Calculated properties

Hg4SSeTe2 [R3m] (on the lattice of Cd4SSeTe2) was studied in DFT-r2SCAN, where its density of states within about 0.2 eV of the Fermi energy equals 0.048 states/eV per atom. Sn2NiInPd [P3m1] (on the lattice of PdAuNiSn2) was studied in DFT-HSE06, where its lowest zone-center optical phonon frequency (negative if imaginary) equals 76.44 cm^-1. Within AM05, HgLiRbF6 [P312] is found to have a calculated electronic band gap of 0.00 eV. NiRuW2 [Pmm2] was studied in DFT-HSE06, where its elastic Debye temperature θ_D equals 349.2 K. Within DFT-PBEsol, 3C-AlN (+1.5% uniaxial strain along [001]) is found to have a calculated electronic band gap of 3.12 eV. Experimentally, unstrained AlN (zincblende, F-43m) has a band gap of 5.34 eV. Li2PbSSe2 [Cmc21] was studied in PBEsol+D3, where its mean atomic volume equals 24.2 Å^3/atom. Within DFT-PBEsol, AlAu2Zr [P63/mmc] is found to have a lowest zone-center optical phonon frequency (negative if imaginary) of 63.09 cm^-1. Within PET-MAD-S 1.6 (machine-learned potential), HfPd2Si [P63/mmc] is found to have a lowest zone-center optical phonon frequency (negative if imaginary) of 93.66 cm^-1. Within PET-OMAD-S (machine-learned potential), Ti3N4 [R-3m] (remark: without LO-TO splitting) is found to have an ω_max(Γ) of 712 cm^-1. Within DFT-HSE06, Ni5Al3 [Cmmm] (+1% biaxial strain in the (100) plane) (remark: without LO-TO splitting) is found to have an ω_max(Γ) of 401 cm^-1. Ca2BN2Br [R-3m] was studied in DFT-PBEsol, where its lowest zone-center optical phonon frequency (negative if imaginary) equals 76.58 cm^-1, its orientation-averaged phonon thermal conductivity at 300 K equals 5.995 W/m-K, its κ_lat ⊥ c at 300 K equals 7.171 W/m-K, its phonon thermal conductivity along the c-axis at 300 K equals 3.642 W/m-K and its isotopically pure lattice thermal conductivity κ_pure at 300 K, averaged over x, y and z equals 6.125 W/m-K. Within DFT-r2SCAN, AuCd-type IrMo is found to have a density of states within about 0.2 eV of the Fermi energy of 0.652 states/eV per atom and a mean Fermi speed of 5.676 10⁵ m/s. Within DFT-PBEsol, Ti2Sc2SiGe [Imma] is found to have a mean atomic volume of 17.8 Å^3/atom. Within PET-MAD-S 1.6 (machine-learned potential), CaInSiH [P3m1] is found to have an elastic modulus C44 of 29.37 GPa, a Poisson's ratio (Hill) of 0.244, a v_L (polycrystal) of 4.944 km s⁻¹, a shear sound speed (polycrystalline) of 2.877 km s⁻¹ and an elastic Debye temperature θ_D of 350.6 K. Fe2Ni3 [I4/mmm] was studied in MACE-MPA-0 (machine-learned potential), where its lowest zone-center optical phonon frequency (negative if imaginary) equals 109.8 cm^-1. Sn2ScLiO6 [R3] (+1.2% uniaxial strain along [0001]) was studied in DFT-PBEsol, where its calculated minimum direct band gap equals 2.715 eV.